First-principles data

[HSE06 on r2SCAN geometries] InGaZnO4 with an amorphous structure, O atom (bonded to 2 In and 1 Ga at 1.93 to 2.18 Å), defect-free, quenched sample 7 (remark: such values missed their lab check; a learned potential made the glass): quadrupole coupling C_Q of ¹⁷O = 4.45 MHz